Simulation summary

We ran r²SCAN+rVV10 on the band of the Si-O stretch of O bonded to Hf and Si (mixed with the Hf-O stretch of O bonded to Hf and Si; one mode per cell) at the reacting site before the step Hf-O-H* + Hf(NMe2)4 → Hf-O-Hf(NMe2)3* + HNMe2 (earlier: HfCl4 binds at O-H and loses Cl as HCl, then H2O replaces the grafted group's Cl with OH, releasing HCl (three times)) on α-cristobalite SiO2(101) with 4.9 single silanols per nm² (1.6 nm² cell) and found that its mean length of the stretching bonds is 1.608 Å, its Cartesian force constant between the bond's two atoms (along the bond) is 26.6 eV/Å² and its share of the named motion in the band is 51 %.